Computed values

We ran r²SCAN on an In3GaO6(332) slab (#206) (terminated by 2 O (out of In4O8), with O, a half-occupied layer of In2O2, 2 Ga, In2O (out of In2O2) and O beneath, from the bulk band edges) and found that its electron affinity is 4.87 eV.

When a PuPt(110) slab (#63) (Pu-terminated, with Pt beneath) is calculated with r²SCAN, the work function is 2.41 eV.

When the rubidium self-interstitial in RbZn2(HPO4)(PO4) (#2) (in the growth regime where the defect forms most readily) is calculated with r²SCAN with HSE06 band edges (remark: further charges may be stable), the formation energy with Fermi level in mid gap is 1.33 eV.

We ran r²SCAN on an orthorhombic perovskite TbRhO3(100) slab (terminated by 2 O, with Tb beneath, from the bulk band edges) (remark: 4f levels left out) and found that its ionization energy is 4.84 eV.

When a minrecordite CaZn(CO3)2(0001) slab (terminated by a half-occupied layer of Zn, with CO3 beneath) is calculated with r²SCAN, the outer atoms move out from slab middle (Zn) is -0.43 Å.

We ran r²SCAN with HSE06 band edges on a silicon monovacancy in PtSi3P2 (#1) (position 1a, x/a = 0.2, y/b = 0.74, z/c = 0.84) (remark: further charges may be stable) and found that its zero phonon line (electron capture at charge 0) is 0.57 eV, its relaxation energy (electron capture at charge 0) is 0.15 eV, its mean phonon energy (electron capture at charge 0) is 34 meV, its lower bound on the Huang Rhys factor (electron capture at charge 0) is 4.3, its classical barrier to nonradiative capture (electron capture at charge 0) is 0.30 eV and its emission peak if radiative (electron capture at charge 0) is 0.42 eV.

We ran r²SCAN on a Mg2B24C(001) slab (#118) (terminated by a half-occupied layer of B, with Mg beneath, from the bulk band edges) and found that its electron affinity is 2.35 eV.

When a titanium oxide sulfate(021) slab (#15) (terminated by a half-occupied layer of O, with S, 2 O (out of O2S), a half-occupied layer of O, O, Ti (out of TiO) and TiO2 beneath, from the bulk band edges) is calculated with r²SCAN, the electron affinity is 6.14 eV.